First-principles data

When CdMnI4 [C2/m] is calculated with r2SCAN+U+rVV10, the sizes of spin moments (with spin-orbit coupling, Mn) is 4.63 μB.

When Mg5Ni6Sn [Cmmm] is calculated with DFT (r2SCAN), the sizes of spin moments (with spin-orbit coupling, Ni) is 0.24 μB and the net spin moment (with spin-orbit coupling) is 1.24 μB per formula unit.

When Cs2PuTa3O12 [R-3m] is calculated with r2SCAN+U, the sizes of spin moments (with spin-orbit coupling, Pu) is 1.15 μB.

When Sr2Cu2TeO6Br2 [P21/c] is calculated with r2SCAN+U, the sizes of spin moments (with spin-orbit coupling, Cu) is 0.67 μB.